First-principles data

## Sc2PdB3C3Bi [P3], (10-13) face
DFT-r2SCAN results
surface energy: 1.5 J/m2